Simulation summary

| crystal | symmetry | method | remark | highest zone-center phonon [cm⁻¹] |
|---|---|---|---|---|
| AsC2CuMn4 | P-6m2, hexagonal | PBEsol | without LO-TO splitting | 645 |